Formula & Space group & Case & Functional & Formation enthalpy [eV/atom] & measured \\
\hline
NaCl-type LaBi & - & - & r2SCAN+rVV10 & -1.30 & formation enthalpy -53 kcal/mol, or -1.15 eV/atom (NaCl type) \\
cubic Laves phase HoRh₂ & - & - & r²SCAN & -0.82 & - \\
Nb & Pm-3n & no spin & r2SCAN+rVV10 & 0.11 & - \\
Ta₂NbC₂ & R3̄m & - & r²SCAN & -0.69 & - \\
FeCo₃Ge & Cmcm & - & r²SCAN & -0.13 & - \\
Y₄Ni₃Ge & Pmm2 & - & r²SCAN & -0.53 & - \\
Mg3Ag2Hg & P-3m1 & - & r2SCAN+rVV10 & -0.21 & - \\
Ba₃Sn₅ & Cmcm & - & r²SCAN & -0.72 & - \\
Ti2C & Fd-3m & - & r2SCAN+rVV10 & -0.76 & - \\
ordered MgGeAs₁.₅P₀.₅ & C2 & - & r²SCAN & -0.37 & - \\
Na₆ScNb₃Si₆O₂₄ & P1 & - & r²SCAN & -2.85 & - \\
Al₂Hf₅N₃ & R3̄m & - & r²SCAN & -1.31 & - \\
Zr₄Rh₂N & Fd3̄m & no spin & r²SCAN & -1.11 & - \\
TiAu₂ & I4/mmm & - & r²SCAN & -0.48 & - \\
Ba2Sb2S5 & Pca21 & - & r2SCAN+rVV10 & -1.32 & - \\
Cu₃SbTe₄ & I4̄2m & - & r²SCAN & -0.09 & - \\